We ran r²SCAN on a (100)-oriented surface of orthorhombic Si$_2$CGe (Pmn2$_1$) (d$_{slab}$ = 11.7 Å) (remark: doubtful: it includes the strain energy of another functional's geometry) and found that its surface energy is 0.53 J/m².